Q: What does r2SCAN+rVV10 give for NdZnAsO in P4/nmm?
A: The formation energy from the elements is -2.02 eV per atom.